Simulation summary

## NiW2 (Cmmm, orthorhombic), constrained to the W2Mo lattice
hybrid DFT (HSE06) results
electronic density of states near the Fermi level (within about 0.2 eV): 0.589 states/eV per atom

## YSc2Pd3 (P4/mmm)
r2SCAN-L results
electronic density of states near the Fermi level (within about 0.2 eV): 0.645 states/eV per atom

## W (Pm-3n, cubic), (110) biaxial strain, ε = +2.4%
DFT (LDA) results
electronic density of states near the Fermi level (within about 0.2 eV): 0.335 states/eV per atom
strain energy per atom: 28.88 meV/atom
half-trace of the in-plane stress tensor (compression negative): 12.02 GPa

## Hf2MoN3 (Immm, orthorhombic)
SCAN results
electronic density of states near the Fermi level (within about 0.2 eV): 0.339 states/eV per atom

## Nb2Pt (I4/mcm), +1.6% biaxial strain in the (001) plane
DFT (r2SCAN) results
electronic density of states near the Fermi level (within about 0.2 eV): 0.860 states/eV per atom
strain energy per atom: 12.19 meV/atom
half-trace of the in-plane stress tensor (compression negative): 6.791 GPa

## HfSi2Ta (P4/mmm, tetragonal), constrained to the HfTaAl2 lattice
SCAN results
electronic density of states near the Fermi level (within about 0.2 eV): 0.574 states/eV per atom

## δ-Al3Pd2
DFT (r2SCAN) results
electronic density of states near the Fermi level (within about 0.2 eV): 0.213 states/eV per atom

## AuNiYZn (R3m, rhombohedral), constrained to the YNiCuZn lattice
DFT (r2SCAN) results
electronic density of states near the Fermi level (within about 0.2 eV): 0.512 states/eV per atom
average electron speed at the Fermi level: 5.591 10⁵ m/s

## BaLaSr2 (P4/mmm, tetragonal)
BLYP results
remark: doubtful: it relaxed to a cell whose proportions differ from the given one's by over 8%
electronic density of states near the Fermi level (within about 0.2 eV): 1.462 states/eV per atom
average electron speed at the Fermi level: 2.087 10⁵ m/s

## AlC2Hf4Zn (P-6m2, hexagonal)
hybrid DFT (HSE06) results
electronic density of states near the Fermi level (within about 0.2 eV): 0.355 states/eV per atom

## InOScYb2 (P4/mmm, tetragonal)
DFT (PBEsol) results
remark: doubtful: the average over energy may be far from the value at the Fermi level itself, and can even change the other way
electronic density of states near the Fermi level (within about 0.2 eV): 3.486 states/eV per atom

## AuC2GeHf4 (P-6m2, hexagonal)
r2SCAN+SOC results
remark: doubtful: the average over energy may be far from the value at the Fermi level itself, and can even change the other way
electronic density of states near the Fermi level (within about 0.2 eV): 0.426 states/eV per atom